Within r2SCAN, diffusion of Si along the boundary of a Σ7 (321)[1̄11] symmetric tilt bicrystal of fcc Al (remark: this method missed its lab check) is found to have a migration barrier of the pair of substitutional Si and a vacancy on Al sites (along [-111]) of 0.64 eV, a migration barrier of the pair of substitutional Si and a vacancy on Al sites (along [1-45]) of 0.66 eV, a migration barrier of the Si interstitial or interstitialcy (along [-111]) of 0.92 eV and a migration barrier of the Si interstitial or interstitialcy (along [1-45]) of 0.92 eV.